Task: estimate the r²SCAN result for Cd1 Mg1 S2 [I-42d, tetragonal].
Answer: volume 24 Å³ per atom

Task: estimate the r²SCAN result for Hf11Al3B16 [P-6m2].
Answer: volume 12 Å³ per atom

Task: estimate the r²SCAN result for Li2 S3 Zn2 [P4_2/nmc, tetragonal].
Answer: volume 18 Å³ per atom

Task: estimate the r²SCAN result for LaAgAl3 [I4mm].
Answer: volume 21 Å³ per atom

Q: What does r²SCAN+rVV10 give for Al4 Ga1 Sb5 [Cmc2_1, orthorhombic]?
A: The volume is 29 Å³ per atom.

Task: estimate the r²SCAN result for C2 Hf3 Pb1 [P6_3/mmc, hexagonal].
Answer: volume 16 Å³ per atom

Q: What does r²SCAN+rVV10 give for Sr3LaSbTe2Se [R3m]?
A: The volume is 35 Å³ per atom.

Task: estimate the r²SCAN result for As1 Mo13 Ta1 [P4/nmm, tetragonal].
Answer: volume 16 Å³ per atom

Q: What does r²SCAN give for Hf1 O4 Sr2 [P4_2/ncm, tetragonal]?
A: The volume is 15 Å³ per atom.

Q: What does r²SCAN+rVV10 give for La2 Na1 O8 Rb4 Ta1 [Cmce, orthorhombic]?
A: The volume is 17 Å³ per atom.

Task: estimate the r²SCAN result for La1 Pa1 Se2 [R-3m, rhombohedral].
Answer: volume 26 Å³ per atom

Q: What does r²SCAN give for Ca3 Li1 Mg3 S7 Se1 Y1 [R3m, rhombohedral]?
A: The volume is 21 Å³ per atom.